First-principles data

MgMnTi3O8 (space group R3m) | r²SCAN+U | bulk modulus K 141 GPa
CsAlTe2 (space group C2/c), (10-1) surface | r²SCAN+rVV10 | surface energy per unit area 0.37 J/m²
Ga3AlP4 (space group I-42m) | HSE06 hybrid DFT | volume per atom 20.4 Å^3/atom
Pd5InAs (space group P4/mmm) | r2SCAN meta-GGA | ħω_p (minimum over directions) 3.08 eV | largest principal value of the plasma frequency tensor 3.65 eV | RMS Fermi velocity vF,rms 6.64 10⁵ m/s | ρλ figure of merit 32.4 10⁻¹⁶ Ω m² | best-axis resistivity scaling figure of merit ρ0 × λ 25.1 10⁻¹⁶ Ω m² | ρ0λ along the worst transport axis 38.0 10⁻¹⁶ Ω m²
HgCdBr4 (space group R-3m) | r²SCAN+rVV10 | ΔHf -0.79 eV/atom
Cs2VSbO6 (space group Pnma), temperature: 900, bands: hse06, doping: 19 | r²SCAN's bands fitted to HSE06's (with spin-orbit coupling) | HSE06+SOC band gap of the bands used (negative for band overlap) 4.44 eV
scandium oxyfluoride (space group P21/m), temperature: 300 | r2SCAN meta-GGA | r2SCAN BTE lattice thermal conductivity along c at 300 K 11.29 W/m-K
cubic aluminum antimonide, (110) face | r2SCAN meta-GGA | surface energy per unit area 0.65 J/m²
HfTiC2 (space group R-3m) | the bands' velocities (r²SCAN, with PBEsol's spin-orbit correction) | intraband plasma energy at the r2SCAN level 3.62 eV
tungsten diboride (space group Pmmn) | r2SCAN meta-GGA | crystal density 11.95 g/cm³ | energy above the convex hull of competing phases 13 meV per atom | atomization energy per atom 7.13 eV/atom | electronic density of states at the Fermi level N(EF) 0.14 per eV per atom [experiment: WB2 (hexagonal): density = 12.75 g/cm³]
PbTi2SnW2O12 (space group C2) | r2SCAN meta-GGA | crystal density 7.34 g/cm³
PdRe2O8 (space group P-4) | G0W0@r²SCAN, before the exciton | calculated fundamental gap from G0W0 without electron–hole interaction 3.58 eV
scheelite-type zirconium germanate, temperature: 300 | Boltzmann equation in r²SCAN | Tr(κL)/3 at 300 K from DFT (r2SCAN) and the Boltzmann transport equation 13.29 W/m-K | lowest directional κL at 300 K (r2SCAN) 9.70 W/m-K | lattice thermal conductivity anisotropy ratio κ_max/κ_min at 300 K (BTE, r2SCAN) 1.57 | average phonon linewidth-to-frequency ratio at 300 K from the Boltzmann transport equation with r2SCAN 1.10 % | relative coherence contribution to the lattice thermal conductivity at 300 K (BTE, r2SCAN) 3.00 %
La2Ti5O13 (space group Pba2) | r2SCAN meta-GGA | volume per atom 11.5 Å^3/atom
Ca2Ti3O8 (space group Cmmm) | r²SCAN+rVV10 | magnetization M 0.00 μB per atom
Al2PN (space group I-42d) | r2SCAN meta-GGA | volume per atom 14.7 Å^3/atom